[DFT-PBE] B2 CuZr, -0.8% uniaxial strain along [110]: near-Fermi-level density of states (DOS, window half-width ≈ 0.2 eV) = 1.279 states/eV per atom, avg. Fermi velocity v_F = 3.026 10⁵ m/s, spin polarization around the Fermi energy = -8.10 %, maximum local spin moment = 0.167 μ_B, strain energy per atom = 0.381 meV per atom, uniaxial normal stress (compression negative) = -0.708 GPa